Calculated properties

At the r2SCAN level, Sr2Mg12Sn7 in P-6 shows an average atomic basin volume of strontium from Bader analysis of 22.0 Å^3, an average atomic basin volume of magnesium from Bader analysis of 8.1 Å^3 and an average atomic basin volume of tin from Bader analysis of 56.3 Å^3. According to r2SCAN, Bi$_{2}$LaRh$_{3}$ in P2$_{1}$/m, #11 has an average net Bader charge per La atom of 1.48 e, an average net Bader charge per Rh atom of -0.61 e and an average net Bader charge per Bi atom of 0.18 e. At the r2SCAN level, MoPt$_{2}$Zn in P4/mmm, #123 shows a compression modulus of 229 GPa. At the r2SCAN level, NbSe$_{4}$ in P4/mcc, #124 (remark: metallic, and in good metals electrons carry most of the heat) shows a bulk-to-shear modulus ratio of 1.40, a longitudinal sound velocity of 4.30 km/s, a shear wave velocity of 2.60 km/s, a Debye velocity of 2.87 km/s, a T$_{D}$ of 301 K and a glass limit of κ$_{lat}$ of 0.66 W/m·K.